We ran DFT-PBE on Sr2MgB2O6 [C2/m] ((010) plane strained biaxially by -1.5%) and found that its mean electron mass is 0.55 m_e.